Task: estimate the G0W0@ωB97X-D3(BJ)//ωB97X-D3(BJ) result for gaseous Mg(NMe2)2 (name: bis(dimethylamido)magnesium).
Answer: E_B of occupied level 1 (numbered from the HOMO, degenerate levels grouped) 7.8 eV

Task: estimate the BEEF-vdW on rev-vdW-DF2 geometries result for an ordered monolayer of the sulfonic acid C18H38O3S (R-SO3H → RSO3* + H*, R = octadecyl, H* on a surface anion) on unpassivated (110) face of rutile-structured SnO2 (4.66 molecules/nm², 2 per cell) (remark: not checked against measurements; sensitive to the slab's thickness; not every molecule is bonded to the surface).
Answer: reaction energy per molecule relative to the uncoated surface and gas-phase molecules (negative = favorable) -2.78 eV

Q: What does harmonic transition-state theory on rev-vdW-DF2 give for Si3H8(ads) → SiH3SiH2SiH2(ads) + H(ads) on MoSi2(112) (tetragonal, Si termination, I precoverage 5.6 nm⁻²) (supercell area of 1.24 nm²) (remark: this method missed its lab check on clean surfaces' barriers; the barrier may be far too high, as the path may not begin at the reactant's lowest pose; the surface itself rearranges; the layer rearranges into a higher form than its reference, and a lower one may exist; the search may have missed a lower arrangement of the layer)?
A: The log10 of the reactive sticking probability at 300 °C, assuming no blocking by the layer is -11.2.

Task: estimate the binary-encounter-Bethe (BEB) theory on G0W0 levels//ωB97X-D3(BJ) result for gaseous InH(NMe3) (name: hydrido(trimethylamine)indium) (remark: not checked against measurements).
Answer: Maxwellian EII rate coefficient at kT_e = 2 eV 1.5e-15 m³/s, Maxwellian EII rate coefficient at kT_e = 3 eV 7.5e-15 m³/s, Maxwellian EII rate coefficient at kT_e = 5 eV 3.3e-14 m³/s and Maxwellian EII rate coefficient at kT_e = 10 eV 1.4e-13 m³/s

Q: What does PW6B95-D3(BJ)//ωB97X-D3(BJ) give for the product complex of the gas-phase ligand exchange Co(acac)2 + SiH2Cl2 → Co(acac)Cl + SiH2ClOC(CH3)(CHC(CH3)(O)) (quartet; acac: acetylacetonate) (remark: not checked against measurements)?
A: The enthalpy relative to the separated reactants at 298 K is -52.0 kJ/mol.

Q: What does LAK on r2SCAN geometries give for a Zn atom (bonded to 5 O; to 4 O without the defect; 3.87 Å from the defect) at an O vacancy holding two H (charge 0; as two H on metals; the missing O was bonded to 2 Ga and 1 Zn; nearest metals Ga at 1.8 Å, Zn at 2.0 Å, Zn at 3.0 Å, Zn at 3.1 Å and Ga at 3.2 Å) in gallium zinc oxide (amorphous, 1 Ga per 1 Zn) (remark: such values missed their lab check; a learned potential made the glass; includes a lasting rearrangement of the glass)?
A: The C_Q(⁶⁷Zn) is 29.5 MHz.

Task: estimate the r2SCAN+rVV10 result for the band of the twist of CH2 bonded to C and Si (mixed with the rock of CH3 bonded to C; the lower in wavenumber of 2 such; one mode per cell) at the reacting site after the step O-H* + O-Si(nPr)Cl2* → (O)2Si(nPr)Cl* + HCl (earlier: Si(nPr)Cl3 binds at O-H and loses Cl as HCl) on amorphous SiO2 surface model (OH coverage = 4.1 nm⁻²) (1.5 nm² surface cell) (remark: such values missed their lab check in r2SCAN+rVV10; one small patch, and a learned potential made the glass; the product may have lower forms).
Answer: harmonic frequency 1024 cm^-1 and harmonic wavenumber after deuteration (H → D) 731 cm^-1

Task: estimate the PBE0-D3(BJ) on r2SCAN+rVV10 geometries result for one Ar atom in amorphous-phase WO3 (remark: not checked against measurements; a learned potential made the glass; its cells are open ones, with large voids; in some cells one of the path's saddles is unconfirmed, so the barrier may be too low, or counted from a lower form of the glass, or a lower path may be missing, or the top is approximate, as no saddle converged).
Answer: median diffusion activation energy E_D (3 cells, maximum along the most favourable pathway through the glass, measured from the most stable site) 0.17 eV